DFT results

compound	space group	case	method	remark	result
oxygen	Cmcm, No. 63	at 1.5 GPa	r2SCAN+D3(BJ)	without LO-TO splitting	highest zone-center phonon 1612 cm⁻¹
NaClF6	R-3, No. 148	-	DFT (PBEsol)	without LO-TO splitting	highest zone-center phonon 587 cm⁻¹
Ti3PtB4	Pmmm, No. 47	-	DFT (r2SCAN)	-	density of states within about 0.2 eV of the Fermi level 0.312 states/eV per atom
NiGa2Se4	I-42m, No. 121	-	DFT (r2SCAN)	-	formation energy -0.54 eV per atom
Ru3PtAl4	Pmmm, No. 47	-	OFR2	-	volume 13.4 Å³ per atom
NaLaTe2	R-3m, No. 166	-	DFT (r2SCAN)	-	formation energy -1.67 eV per atom
HfMo3C4	Cmmm, No. 65	-	DFT (r2SCAN)	-	formation energy -0.22 eV per atom
Ir4As4TeSe3	R3, No. 146	-	DFT (PBEsol)	-	longitudinal speed of sound in a polycrystal 5.271 km/s; transverse speed of sound in a polycrystal 3.045 km/s; elastic Debye temperature 383.7 K